Q: What does ωB97X-D3(BJ) give for gaseous Mo(acac)3 (name: tris(acetylacetonato)molybdenum)?
A: The ZPVE is 9.309 eV.

Q: What does ωB97X-D3(BJ) give for gaseous YCp2Br⁺ (doublet, cation of: bromobis(cyclopentadienyl)yttrium)?
A: The ZPVE is 4.593 eV.

Task: estimate the ωB97X-D3(BJ) result for gaseous YCl2(NMe2)⁺ (doublet, cation of: dichloro(dimethylamido)yttrium).
Answer: ZPVE 2.242 eV

Task: estimate the ωB97X-D3(BJ) result for gaseous Co(SiH3)(CO)3⁺ (doublet, rearranged, cation of: tricarbonyl(silyl)cobalt).
Answer: ZPVE 1.373 eV

Q: What does ωB97X-D3(BJ) give for gaseous Cu(acac)(NMe3)⁺ (doublet, cation of: (acetylacetonato)(trimethylamine)copper)?
A: The ZPVE is 6.491 eV.

Q: What does ωB97X-D3(BJ) give for gaseous Co(tBu-dad)2 (name: bis(1,4-di-tert-butyl-1,4-diazabutadiene)cobalt)?
A: The ZPVE is 15.813 eV.

Task: estimate the ωB97X-D3(BJ) result for gaseous VCl3(OSiMe3)⁻ (triplet, anion of: trichloro(trimethylsiloxo)vanadium).
Answer: ZPVE 3.251 eV

Q: What does ωB97X-D3(BJ) give for gaseous ScH(iPr)2⁺ (doublet, cation of: hydridodiisopropylscandium)?
A: The ZPVE is 5.119 eV.

Q: What does ωB97X-D3(BJ) give for gaseous Ni(dmae)2⁻ (doublet, anion of: bis(2-dimethylaminoethoxo)nickel)?
A: The ZPVE is 7.802 eV.

Task: estimate the ωB97X-D3(BJ) result for gaseous AsMe2(OtBu) (name: (tert-butoxy)dimethylarsine).
Answer: ZPVE 5.473 eV

Q: What does ωB97X-D3(BJ) give for gaseous TeMe(NiPr2)⁻ (doublet, in loosely held pieces, anion of: (diisopropylamido)(methyl)tellurium)?
A: The ZPVE is 6.231 eV.

Q: What does ωB97X-D3(BJ) give for gaseous Zr(GeH3)(NMe2)3⁻ (doublet, anion of: tris(dimethylamido)(germyl)zirconium)?
A: The ZPVE is 7.166 eV.

Task: estimate the ωB97X-D3(BJ) result for gaseous SbH2(NiPr2) (name: (diisopropylamido)dihydridoantimony).
Answer: ZPVE 5.722 eV

Q: What does ωB97X-D3(BJ) give for gaseous CrO2(OH)(OtBu)⁻ (doublet, anion of: (tert-butoxo)(hydroxo)dioxochromium)?
A: The ZPVE is 3.979 eV.

Q: What does ωB97X-D3(BJ) give for gaseous V(NtBu)F3⁻ (doublet, anion of: (tert-butylimido)trifluorovanadium)?
A: The ZPVE is 3.599 eV.

Task: estimate the ωB97X-D3(BJ) result for gaseous MgCp(NEt2) (name: (cyclopentadienyl)(diethylamido)magnesium).
Answer: ZPVE 6.068 eV

Task: estimate the ωB97X-D3(BJ) result for gaseous SeMe(tBu) (name: (tert-butyl)(methyl)selenium).
Answer: ZPVE 4.364 eV

Q: What does ωB97X-D3(BJ) give for gaseous Cu(acac)(py)⁺ (doublet, cation of: (acetylacetonato)(pyridine)copper)?
A: The ZPVE is 5.617 eV.

Task: estimate the ωB97X-D3(BJ) result for gaseous Mg(NEtMe)2 (name: bis(ethylmethylamido)magnesium).
Answer: ZPVE 5.981 eV

Task: estimate the ωB97X-D3(BJ) result for gaseous Hf(OMe)4(SMe2)⁺ (doublet, cation of: (dimethyl sulfide)tetramethoxohafnium).
Answer: ZPVE 6.665 eV

Q: What does ωB97X-D3(BJ) give for gaseous S(OtBu)2⁺ (doublet, cation of: bis(tert-butoxo)sulfur)?
A: The ZPVE is 6.918 eV.

Q: What does ωB97X-D3(BJ) give for gaseous Ni(CO)2(NCMe)⁺ (doublet, rearranged, cation of: (acetonitrile)dicarbonylnickel)?
A: The ZPVE is 1.703 eV.

Task: estimate the ωB97X-D3(BJ) result for gaseous LaCl2(NHtBu) (name: (tert-butylamido)dichlorolanthanum).
Answer: ZPVE 3.798 eV

Q: What does ωB97X-D3(BJ) give for gaseous PdH(hfac)⁻ (doublet, anion of: (hexafluoroacetylacetonato)hydridopalladium)?
A: The ZPVE is 1.971 eV.